- KLi2Bi [No. 225]: DFT-HSE06 theoretical smallest direct gap 1.22 eV, density 4.43 g/cc